Formula & Case & Theory & Remark & Segregation energy from a substitutional site in bulk NiAl (negative if bound) (mean per antisite atom) [eV] \\
\hline
Al replacing Ni at an asymmetric grain boundary of CsCl-type NiAl (Σ = 75, boundary planes (3 -4 0) and (2 -11 10), misorientation angle 52.2°) & most favorable arrangement found at an antisite density of 6.5 nm⁻² & RPBE & not checked against measurements; may depend on the cell's size & -1.06 \\